Computed values

Formula & Space group & Case & Theory & Remark & Magnetization M [μ_B/atom] \\
\hline
YMnCoGe2 & I-4m2 & - & PBEsol+SOC & - & 0.48 \\
CoFeMnPt & Imm2 & uniaxial [100] strain of -2.4% & DFT-LDA & - & 0.00 \\
Ca$_2$MnS$_3$ & C2/m & at 2 GPa & HSE06 hybrid DFT & - & 0.00 \\
Al$_6$Ge$_2$Mn & P$\bar{6}$2m & same cell size and shape as MnAl$_6$Sn$_2$ & HSE06 hybrid DFT & - & 0.18 \\
Co$_2$PdPt & Pmmm & - & DFT-LDA & - & 1.07 \\
CaGe$_2$MnRu & I$\bar{4}$m2 & ↑↑↓ & WC & - & 0.17 \\
CoTa$_4$W$_5$ & P4/mmm & same cell size and shape as Nb$_5$Ta$_4$Co & DFT (PBEsol) & - & 0.17 \\
Sc2MnNi2 & Immm & - & SCAN & not the ground state & 0.79 \\
Co$_3$Fe$_2$Ga & P$\bar{3}$m1 & (0001) plane strained biaxially by +1% & DFT (PBEsol) & - & 1.60 \\
paramelaconite (Cu$_4$O$_3$) & - & +1.5% uniaxial deformation along [100], cell otherwise fixed & r2SCAN meta-GGA & - & 0.28 \\
Ba2NiN2 & I4/mmm & - & optB88-vdW & - & 0.40 \\
Co$_5$Fe$_2$Ni$_3$ & P3m1 & - & r2SCAN meta-GGA & - & 1.68 \\
Cs$_3$MoO$_8$ & I$\bar{4}$2m & - & BLYP & - & 0.08 \\
CaMnRuSi$_2$ & I$\bar{4}$m2 & ↑↑↓ & DFT-LDA & - & 0.16 \\
mu-Co$_7$Nb$_6$ & - & - & vdW-DF2 & - & 0.02 \\
AmSb & R$\bar{3}$m & - & PBEsol+SOC & - & 0.00 \\
C14 Os$_2$Pu & - & - & DFT (PBEsol) & - & 1.47 \\
Ag$_3$Co$_{12}$Pd & P$\bar{6}$m2 & - & r2SCAN meta-GGA & - & 1.36 \\
Fe$_2$Ga$_5$InY$_8$ & I4/mmm & - & DFT (PBEsol) & - & 0.13 \\
NaCuFeTeSe & P3m1 & - & HSE06 hybrid DFT & - & 0.80 \\
MnAg2 & C2/m & +1.5% biaxial strain in the (010) plane, other dimensions held & r2SCAN meta-GGA & - & 0.00 \\
FeIn2SnO6 & R-3 & spins alternating (0001) planes & r2SCAN meta-GGA & doubtful: the cell isn't fully relaxed & 0.00 \\
FeMnSn & Pnma & - & vdW-DF-cx & - & 1.65 \\
S$_6$Ta$_2$V & P$\bar{3}$1m & - & r2SCAN+D3(BJ) & - & 0.30 \\